tetragonal Cs₂CuMnCl₆ (I4/mmm, tetragonal), (1 0 0) slab, d_slab = 3.6 Å
functional: PBEsol+DMFT
largest persistent d-electron local moment in the paramagnet: 4.096 Bohr magnetons
largest instantaneous d-shell magnetic moment: 4.182 Bohr magnetons

wolframite-type magnesium molybdate, Ru substitutional on Mg (Ru_Mg), 1 out of 4
functional: PBEsol+DMFT
largest persistent d-electron local moment in the paramagnet: 0.033 Bohr magnetons
largest instantaneous d-shell magnetic moment: 1.534 Bohr magnetons

Li2CrCl4 (C2/c), neutral Li vacancy (6-fold site), 28-atom cell
functional: PBEsol+DMFT
remark: not the ground state
largest persistent d-electron local moment in the paramagnet: 3.973 Bohr magnetons
largest instantaneous d-shell magnetic moment: 4.028 Bohr magnetons

Ag2MoBr6 (R-3), sheet, 2 layers
functional: PBEsol+DMFT
largest persistent d-electron local moment in the paramagnet: 2.183 Bohr magnetons
largest instantaneous d-shell magnetic moment: 2.617 Bohr magnetons